{"formula": "ordered Ga0.75Al0.25N", "sg": "Pm", "xc": "HSE", "HSE06 Fermi surface complexity factor for electrons": 1, "smallest principal electron effective mass (HSE06) [m₀]": 0.23, "largest principal electron effective mass (HSE06) [m₀]": 0.25, "smallest HSE06-calculated vertical energy difference between the electron band and the next band near the CB edge [eV]": 2.32, "assured electron complexity factor (HSE06)": 1, "assured DOS mass m_d* for electrons from HSE06 [m₀]": 0.24}
{"formula": "MgGa2SnN4", "sg": "I-42m", "xc": "HSE", "HSE06 Fermi surface complexity factor for electrons": 1, "smallest principal electron effective mass (HSE06) [m₀]": 0.19, "largest principal electron effective mass (HSE06) [m₀]": 0.19, "smallest HSE06-calculated vertical energy difference between the electron band and the next band near the CB edge [eV]": 1.79, "assured electron complexity factor (HSE06)": 1, "assured DOS mass m_d* for electrons from HSE06 [m₀]": 0.19}
{"formula": "6H-SiC", "sg": "P6_3mc", "xc": "HSE", "HSE06 Fermi surface complexity factor for electrons": 7, "smallest principal electron effective mass (HSE06) [m₀]": 0.36, "largest principal electron effective mass (HSE06) [m₀]": 2.12, "smallest HSE06-calculated vertical energy difference between the electron band and the next band near the CB edge [eV]": 0.00, "assured electron complexity factor (HSE06)": 7, "assured DOS mass m_d* for electrons from HSE06 [m₀]": 1.81}
{"formula": "InTa7O19", "sg": "P-6c2", "xc": "HSE", "HSE06 Fermi surface complexity factor for electrons": 1.5, "smallest principal electron effective mass (HSE06) [m₀]": 1.23, "largest principal electron effective mass (HSE06) [m₀]": 11.08, "smallest HSE06-calculated vertical energy difference between the electron band and the next band near the CB edge [eV]": 0.00, "assured electron complexity factor (HSE06)": 1.5, "assured DOS mass m_d* for electrons from HSE06 [m₀]": 2.34}
{"formula": "MgCN2", "sg": "R-3m", "xc": "HSE", "HSE06 Fermi surface complexity factor for electrons": 3.6, "smallest principal electron effective mass (HSE06) [m₀]": 0.69, "largest principal electron effective mass (HSE06) [m₀]": 1.03, "assured electron complexity factor (HSE06)": 3.6, "assured DOS mass m_d* for electrons from HSE06 [m₀]": 2.06, "minimum vertical separation between the two lowest conduction bands near the CBM (HSE06, up to 5 eV) [eV]": 3.30}
{"formula": "TiSnO4", "sg": "Cmmm", "xc": "HSE", "HSE06 Fermi surface complexity factor for electrons": 0.9, "smallest principal electron effective mass (HSE06) [m₀]": 0.61, "largest principal electron effective mass (HSE06) [m₀]": 0.80, "smallest HSE06-calculated vertical energy difference between the electron band and the next band near the CB edge [eV]": 1.17, "assured electron complexity factor (HSE06)": 0.9, "assured DOS mass m_d* for electrons from HSE06 [m₀]": 0.67}
{"formula": "LaTiO2N", "sg": "I2_12_12_1", "xc": "HSE", "HSE06 Fermi surface complexity factor for electrons": 1.8, "smallest principal electron effective mass (HSE06) [m₀]": 0.49, "largest principal electron effective mass (HSE06) [m₀]": 3.76, "smallest HSE06-calculated vertical energy difference between the electron band and the next band near the CB edge [eV]": 0.10, "assured electron complexity factor (HSE06)": 1.8, "assured DOS mass m_d* for electrons from HSE06 [m₀]": 1.10}
{"formula": "NdHfSbO6", "sg": "P312", "xc": "HSE", "remark": "without spin-orbit coupling", "HSE06 Fermi surface complexity factor for electrons": 1, "smallest principal electron effective mass (HSE06) [m₀]": 0.44, "largest principal electron effective mass (HSE06) [m₀]": 0.63, "smallest HSE06-calculated vertical energy difference between the electron band and the next band near the CB edge [eV]": 2.43, "assured electron complexity factor (HSE06)": 1, "assured DOS mass m_d* for electrons from HSE06 [m₀]": 0.48}
{"formula": "ordered Mg0.25Zn0.75O", "sg": "Pmn2_1", "xc": "HSE", "HSE06 Fermi surface complexity factor for electrons": 1, "smallest principal electron effective mass (HSE06) [m₀]": 0.29, "largest principal electron effective mass (HSE06) [m₀]": 0.30, "assured electron complexity factor (HSE06)": 1, "assured DOS mass m_d* for electrons from HSE06 [m₀]": 0.29, "minimum vertical separation between the two lowest conduction bands near the CBM (HSE06, up to 5 eV) [eV]": 4.34}
{"formula": "Sn3WO6", "sg": "C2/c", "xc": "HSE", "HSE06 Fermi surface complexity factor for electrons": 1.5, "smallest principal electron effective mass (HSE06) [m₀]": 1.09, "largest principal electron effective mass (HSE06) [m₀]": 1.50, "smallest HSE06-calculated vertical energy difference between the electron band and the next band near the CB edge [eV]": 0.02, "assured electron complexity factor (HSE06)": 1.5, "assured DOS mass m_d* for electrons from HSE06 [m₀]": 1.63}
{"formula": "ordered inverse spinel Zn2TiO4", "xc": "HSE", "HSE06 Fermi surface complexity factor for electrons": 0.9, "smallest principal electron effective mass (HSE06) [m₀]": 1.36, "largest principal electron effective mass (HSE06) [m₀]": 2.12, "smallest HSE06-calculated vertical energy difference between the electron band and the next band near the CB edge [eV]": 0.30, "assured electron complexity factor (HSE06)": 0.9, "assured DOS mass m_d* for electrons from HSE06 [m₀]": 1.68}
{"formula": "hexagonal YInO3", "sg": "P6_3cm", "xc": "HSE", "HSE06 Fermi surface complexity factor for electrons": 1, "smallest principal electron effective mass (HSE06) [m₀]": 0.40, "largest principal electron effective mass (HSE06) [m₀]": 0.42, "smallest HSE06-calculated vertical energy difference between the electron band and the next band near the CB edge [eV]": 0.91, "assured electron complexity factor (HSE06)": 1, "assured DOS mass m_d* for electrons from HSE06 [m₀]": 0.40}
{"formula": "powellite (CaMoO4)", "xc": "HSE", "HSE06 Fermi surface complexity factor for electrons": 1, "smallest principal electron effective mass (HSE06) [m₀]": 2.12, "largest principal electron effective mass (HSE06) [m₀]": 4.71, "smallest HSE06-calculated vertical energy difference between the electron band and the next band near the CB edge [eV]": 0.27, "assured electron complexity factor (HSE06)": 1, "assured DOS mass m_d* for electrons from HSE06 [m₀]": 2.65}
{"formula": "La3NdGa4O12", "sg": "Pm", "xc": "HSE", "remark": "without spin-orbit coupling", "HSE06 Fermi surface complexity factor for electrons": 1, "smallest principal electron effective mass (HSE06) [m₀]": 0.39, "largest principal electron effective mass (HSE06) [m₀]": 0.56, "smallest HSE06-calculated vertical energy difference between the electron band and the next band near the CB edge [eV]": 0.78, "assured electron complexity factor (HSE06)": 1, "assured DOS mass m_d* for electrons from HSE06 [m₀]": 0.47}
{"formula": "ZnSn(BO3)2", "sg": "R-3", "xc": "HSE", "HSE06 Fermi surface complexity factor for electrons": 1, "smallest principal electron effective mass (HSE06) [m₀]": 0.46, "largest principal electron effective mass (HSE06) [m₀]": 0.94, "assured electron complexity factor (HSE06)": 1, "assured DOS mass m_d* for electrons from HSE06 [m₀]": 0.57, "minimum vertical separation between the two lowest conduction bands near the CBM (HSE06, up to 5 eV) [eV]": 3.15}
{"formula": "cubic double perovskite Ba2YNbO6", "xc": "HSE", "HSE06 Fermi surface complexity factor for electrons": 6.4, "smallest principal electron effective mass (HSE06) [m₀]": 0.77, "largest principal electron effective mass (HSE06) [m₀]": 0.77, "smallest HSE06-calculated vertical energy difference between the electron band and the next band near the CB edge [eV]": 0.00, "assured electron complexity factor (HSE06)": 4.4, "assured DOS mass m_d* for electrons from HSE06 [m₀]": 2.05}
{"formula": "Ba3Ca2Si2N6", "sg": "C2/c", "xc": "HSE", "HSE06 Fermi surface complexity factor for electrons": 1, "smallest principal electron effective mass (HSE06) [m₀]": 0.47, "largest principal electron effective mass (HSE06) [m₀]": 0.86, "smallest HSE06-calculated vertical energy difference between the electron band and the next band near the CB edge [eV]": 0.54, "assured electron complexity factor (HSE06)": 1, "assured DOS mass m_d* for electrons from HSE06 [m₀]": 0.56}
{"formula": "GaGeO3", "sg": "R-3", "xc": "HSE", "HSE06 Fermi surface complexity factor for electrons": 1, "smallest principal electron effective mass (HSE06) [m₀]": 0.64, "largest principal electron effective mass (HSE06) [m₀]": 1.11, "smallest HSE06-calculated vertical energy difference between the electron band and the next band near the CB edge [eV]": 2.48, "assured electron complexity factor (HSE06)": 1, "assured DOS mass m_d* for electrons from HSE06 [m₀]": 0.73}
{"formula": "Ba2ZnN2", "sg": "I4/mmm", "xc": "HSE", "HSE06 Fermi surface complexity factor for electrons": 2.6, "smallest principal electron effective mass (HSE06) [m₀]": 0.36, "largest principal electron effective mass (HSE06) [m₀]": 1.05, "smallest HSE06-calculated vertical energy difference between the electron band and the next band near the CB edge [eV]": 1.33, "assured electron complexity factor (HSE06)": 2.6, "assured DOS mass m_d* for electrons from HSE06 [m₀]": 1.22}
{"formula": "Ba3Bi2O8", "sg": "R-3m", "xc": "HSE", "HSE06 Fermi surface complexity factor for electrons": 1, "smallest principal electron effective mass (HSE06) [m₀]": 0.35, "largest principal electron effective mass (HSE06) [m₀]": 0.46, "smallest HSE06-calculated vertical energy difference between the electron band and the next band near the CB edge [eV]": 0.61, "assured electron complexity factor (HSE06)": 1, "assured DOS mass m_d* for electrons from HSE06 [m₀]": 0.40}
{"formula": "SrGe2O5", "sg": "Cmce", "xc": "HSE", "HSE06 Fermi surface complexity factor for electrons": 1, "smallest principal electron effective mass (HSE06) [m₀]": 0.28, "largest principal electron effective mass (HSE06) [m₀]": 0.43, "smallest HSE06-calculated vertical energy difference between the electron band and the next band near the CB edge [eV]": 0.76, "assured electron complexity factor (HSE06)": 1, "assured DOS mass m_d* for electrons from HSE06 [m₀]": 0.32}
{"formula": "SrMg2Ga2N4", "sg": "Cm", "xc": "HSE", "HSE06 Fermi surface complexity factor for electrons": 1, "smallest principal electron effective mass (HSE06) [m₀]": 0.23, "largest principal electron effective mass (HSE06) [m₀]": 0.25, "smallest HSE06-calculated vertical energy difference between the electron band and the next band near the CB edge [eV]": 1.93, "assured electron complexity factor (HSE06)": 1, "assured DOS mass m_d* for electrons from HSE06 [m₀]": 0.23}
{"formula": "Ag2CdSiO4", "sg": "I-4", "xc": "HSE", "HSE06 Fermi surface complexity factor for electrons": 1, "smallest principal electron effective mass (HSE06) [m₀]": 0.35, "largest principal electron effective mass (HSE06) [m₀]": 0.36, "assured electron complexity factor (HSE06)": 1, "assured DOS mass m_d* for electrons from HSE06 [m₀]": 0.35}
{"formula": "Zn2VN3", "sg": "Cmc21", "xc": "HSE", "HSE06 Fermi surface complexity factor for electrons": 1, "smallest principal electron effective mass (HSE06) [m₀]": 0.61, "largest principal electron effective mass (HSE06) [m₀]": 1.00, "smallest HSE06-calculated vertical energy difference between the electron band and the next band near the CB edge [eV]": 0.56, "assured electron complexity factor (HSE06)": 1, "assured DOS mass m_d* for electrons from HSE06 [m₀]": 0.81}